r²SCAN gives Hf1 Mg1 Pd1 Rh1 [F-43m, no. 216] a permittivity at 633 nm (ε1) of -2.8 and a permittivity at 633 nm (ε2) of 6.9.
r²SCAN predicts that Al1 C1 Mn2 [P63/mmc, no. 194] has a quadrupole coupling size (Al) of 9.19 MHz, a highest NQR line (Al) of 2.76 MHz, a field gradient Vzz (C) of 0.46 ×10²¹ V/m² and a field gradient's asymmetry (C) of 0.00.
r2SCAN+rVV10 gives Ba4 F2 Te3 [C2/m, no. 12] a bulk modulus of 36 GPa.
r²SCAN predicts that Fe2 Gd1 Si2 [I4/mmm, no. 139] has a calculated band gap of 0.00 eV.
HSE06 gives Ba3 O9 Sn1 Ta2 [P-3m1, no. 164] a calculated band gap of 2.61 eV.
r²SCAN predicts that Mg5 Pd1 Pt4 [P4/mmm, no. 123] has a permittivity at 633 nm (ε1) of -10 and a permittivity at 633 nm (ε2) of 15.
r2SCAN+rVV10 predicts that Mn2Ga2S5 [P-3m1] has a hole mass (in the ab plane) of 0.69 m_e.
r²SCAN predicts that Au2 Ca1 O16 S4 [C2/m, no. 12] has a volume of 14.3 Å³/atom.